DFT results

tetragonal K1 O7 Pu2 Rb2 (I4/mmm) by r2SCAN -> shortest Pu–O distance 1.93 Å, shortest Rb–O distance 2.92 Å, shortest K–O distance 2.97 Å
orthorhombic Ge4 Pd3 Y2 (Cmce) by r2SCAN -> shortest Pd–Ge distance 2.51 Å, shortest Y–Ge distance 3.02 Å